We ran GGA-PBEsol on InGaAlN$_{3}$(001) surface (P2$_{1}$) (9.8 Å slab) and found that its surface energy is 2.02 J/m². We ran GGA-PBEsol on spinel MgAl$_{2}$Se$_{4}$ and found that its energy of formation is -0.95 eV per atom. We ran r²SCAN on YPt5 (P6/mmm) and found that its calculated band gap is 0.00 eV. We ran GGA-PBE on KMgAs(100) surface (P4/nmm) (6.9 Å slab) and found that its surface energy is 0.53 J/m². When TaWGe$_{2}$Si$_{2}$(010) surface (Amm2) (7.0 Å slab) is calculated with GGA-PBEsol, the mean distance to the nearest neighbour is 2.576 Å, the distance between the film's outermost nuclei is 5.236 Å and the shortest distance between two atoms is 2.486 Å. We ran HSE06 on CuSi$_{2}$N$_{3}$(110) surface (Cmc2$_{1}$) (9.5 Å slab) and found that its ionization potential is 5.50 eV. We ran GGA-PBE on V$_{\mathrm{Mn}}$[0] in B2 MnHg (32 atoms per supercell) and found that its density of states within about 0.4 eV of the Fermi level is 0.630 states/eV per atom, its spin polarisation near the Fermi level is -2.20 %, its net spin moment of the cell is 4.184 μB and its largest spin moment on one atom is 3.980 μB. We ran GGA-PBEsol on Ti$_{2}$ZrVGe$_{2}$Si$_{6}$ (C222) and found that its mean distance from Zr to its 10 nearest neighbours is 2.753 Å. When PtNiGeSi (Pmn21) is calculated with MACE-MPA-0 (machine-learned potential), the volume is 14.5 Å³ per atom. We ran SevenNet-0 (machine-learned potential) on In$_{4}$P$_{2}$AsSb (R3m) and found that its elastic constant C44 is 13.20 GPa, its Poisson's ratio (Hill average) is 0.336 and its Vickers hardness (empirical estimate) is 2.352 GPa. We ran r²SCAN+D4 on the (100) surface of Al5P2As3 (I-4m2) (5.9 Å film) and found that its ionization potential is 5.66 eV. When N$_{\mathrm{O}}$ in HCdOCl (P6$_{3}$mc) (site fraction 1/8) is calculated with GGA-PBE, the net spin moment of the cell is 1 μB and the largest spin moment on one atom is 0.565 μB. When Pt2Se3Te (P3m1) is calculated with LDA, the density of states within about 0.2 eV of the Fermi level is 0.309 states/eV per atom. We ran rVV10 on a sheet of In2SeS (R3m) (2 layers) and found that its calculated band gap is 1.08 eV. We ran LDA on Ag4WO4 (I4/mmm) and found that its calculated smallest direct gap is 0.906 eV. When the (100) surface of FeB-type HfSi (Pnma) (13.7 Å film) is calculated with LDA, the work function is 2.65 eV. We ran GGA-PBE on the (100) surface of CoNiGe2 (Pmn21) (5.1 Å film) and found that its work function is 4.59 eV. We ran GGA-PBEsol on HfTi$_{2}$ (P-6m2) and found that its calculated band gap is 0.00 eV. When Cd$_{\mathrm{i}}$[0] in AuCdSb (F-43m) (24-atom supercell, elemental reference states) is calculated with GGA-PBEsol, the defect formation energy is 1.56 eV. We ran GGA-PBEsol on the (11-20) surface of wurtzite GaAs (P63mc) (10.0 Å film) and found that its surface energy is 0.60 J/m². When GaAs (zinc-blende, F-43m) is measured, the surface energy is 0.86 J/m² ((110) face). We ran r²SCAN+D3(BJ) on Sr$_{2}$CuO$_{2}$Br$_{2}$ (I4/mmm) and found that its density of states within about 0.4 eV of the Fermi level is 0.123 states/eV per atom. When Fe$_{\mathrm{Ni}}$ in TiNiCuZn (P4mm) (25% Fe doping) is calculated with GGA-PBE, the lattice constant a is 3.012 Å, the lattice constant c is 5.914 Å, the mean distance from the doped site to its 14 nearest neighbours is 2.743 Å and the change in volume per atom is -0.724 %. When the (010) surface of ZrTiC2 (Pmmn) (9.0 Å film) is calculated with GGA-PBE, the density of states within about 0.2 eV of the Fermi level is 0.159 states/eV per atom. When ordered Si$_{1.5}$Ge$_{1.5}$N$_{4}$ (R3) is calculated with PBE0@PBE, the calculated widest gap near the Fermi level is 5.340 eV and the calculated gap between filled and empty levels is 5.340 eV. When B1 cadmium sulphide(110) surface (9.5 Å slab) is calculated with WC (remark: doubtful: it includes the strain energy of another functional's geometry), the surface energy is 0.74 J/m². We ran GGA-PBEsol on BaMg$_{2}$Tl (Fm-3m) and found that its density of states within about 0.4 eV of the Fermi level is 0.422 states/eV per atom. When a (110) film of AlRu (about 8 Å thick, with Ga for the outermost Al) is calculated with LDA, the work function is 4.96 eV. We ran HSE06 on V$_{\mathrm{Cu}}$[0] in Cu$_{2}$InGaO$_{4}$ (P-3m1) (32 atoms per supercell) and found that its calculated widest gap near the Fermi level is 1.371 eV, its calculated gap between filled and empty levels is 0.000 eV, its net spin moment of the cell is 1 μB and its largest spin moment on one atom is 0.202 μB. We ran GGA-PBEsol on a neutral Mo-on-Mg antisite in MgMo4Al (C2/m) (36-atom cell) and found that its mean outward shift of the defect site's first shell of neighbours is -0.044 Å and its largest shift of a host atom is 0.138 Å. When ordered Al$_{0.75}$Ga$_{0.25}$H$_{3}$ (R-3m) is calculated with PET-OMat-S (machine-learned potential), the bulk modulus is 31 GPa. We ran optB86b-vdW on HfNbCrN$_{3}$ (P3m1) and found that its density of states within about 0.4 eV of the Fermi level is 0.278 states/eV per atom. When SrCdSbF(100) surface (P4/nmm) (6.6 Å slab) is calculated with RPBE, the ionization potential is 2.82 eV.